DFT results

Task: estimate the SevenNet-l3i5 (machine-learned potential) result for NiCu5Sn2 in Pmm2.
Answer: lowest optical phonon at the zone centre (negative if imaginary) 73.11 cm⁻¹

Q: What does DFT (LDA) give for Sn2CdO3 in Pmn21, #31 (remark: doubtful: it includes the strain energy of another functional's geometry)?
A: The energy of formation is -1.20 eV per atom.

Task: estimate the DFT-r2SCAN result for La3O4At in P4/mmm, #123.
Answer: onset of strong absorption (10 per μm) 4.425 eV, reflectance at 589 nm 14.76 %, refractive index at 589 nm 2.248, extinction coefficient at 589 nm 0.000, refractive index at 193 nm 2.194 and extinction coefficient at 193 nm 1.581

Q: What does DFT-r2SCAN give for Mg5ZnS4TeSe in Pm, #6?
A: The mean distance from the Mg site to its 4 nearest neighbours is 2.517 Å.

Q: What does PET-OMAD-S (machine-learned potential) give for Hf5TiRh8In2 in P2/m, #10 ((100) plane strained biaxially by +2.4%, remaining dimensions unchanged)?
A: The energy relative to the unstrained cell is 20.29 meV/atom and the mean in-plane stress, positive in tension is 7.655 GPa.

Q: What does DFT-r2SCAN give for TiRuAl5 in P4/mmm, #123 ((001) plane strained biaxially by -3%, remaining dimensions unchanged)?
A: The density of states within about 0.2 eV of the Fermi level is 0.341 states/eV per atom, the energy relative to the unstrained cell is 27.26 meV/atom and the mean in-plane stress, positive in tension is -9.549 GPa.

Task: estimate the SevenNet-l3i5 (machine-learned potential) result for manganese germanium nitride in P63/mmc, #194.
Answer: elastic constant C44 69.65 GPa, Poisson's ratio (Hill average) 0.301, longitudinal speed of sound in a polycrystal 5.553 km/s, transverse speed of sound in a polycrystal 2.966 km/s and elastic Debye temperature 440.7 K

Task: estimate the RPA@r2SCAN result for AsSb in P21/m, #11.
Answer: energy relative to the C2/m structure 61.36 meV/atom

Task: estimate the AM05 result for Sc2VPO8 in I-4m2 (at 6 GPa).
Answer: mean electron mass 1.42 electron masses

Task: estimate the DFT-r2SCAN result for BaAg2SnSSe3 in Cm, #8.
Answer: mean distance from the Sn site to its 4 nearest neighbours 2.502 Å

Q: What does DFT-r2SCAN give for In2Ga3P5 in Imm2, #44 (-1.6% biaxial strain parallel to (100))?
A: The hole mass (harmonic mean over directions) is 0.241 m_e, the energy relative to the unstrained cell is 6.196 meV/atom and the mean in-plane stress, positive in tension is -2.817 GPa.

Q: What does DFT-PBEsol give for TiFe2In in P4/mmm?
A: The density of states within about 0.2 eV of the Fermi level is 0.932 states/eV per atom, the mean Fermi velocity is 1.681 10⁵ m/s, the spin polarisation near the Fermi level is -76.28 %, the largest spin moment on one atom is 0.770 μB, the magnetocrystalline anisotropy (positive for an easy axis) is -0.024 meV/atom and the magnetocrystalline anisotropy per volume (positive for an easy axis) is -0.279 MJ/m³.

Task: estimate the DFT-PBEsol result for CoNiGeSi in Pm, #6.
Answer: volume 12.2 Å³ per atom

Task: estimate the TM result for Fe2CoNiB4 in Pm, #6 (ordered Pm structure).
Answer: net moment 0.23 μB per atom

Q: What does DFT-PBEsol give for BaVNiP2 in I-4m2, #119 (+2% biaxial strain parallel to (001))?
A: The net moment is 0.19 μB per atom.

Task: estimate the r2SCAN+rVV10 result for C4H12Br4FeAs in F-43m, #216 (pressurized to 3 GPa).
Answer: net moment 0.23 μB per atom